First-principles data

With BEEF-vdW, we obtain for monoclinic Hf1 O7 Si2 V1 (space group C2, monoclinic) (external pressure of 1.5 GPa) a cell volume per atom of 11.8 Å^3/atom.
Calculations on YRuRhAs2 (space group I-4m2) with vdW-DF2 yield a DOS near E_F (about ±0.2 eV) of 0.644 states/eV per atom.
Calculations on trigonal O6 Ru1 Sr1 Te1 (space group P312, trigonal) (ε_[0001] = -1.6%, uniaxial) with HSE06 yield a cell volume per atom of 13.9 Å^3/atom.
Calculations on tetragonal As3 Ga1 In2 (space group I-4m2, tetragonal) with HSEsol yield a computed min. direct gap of 0.415 eV.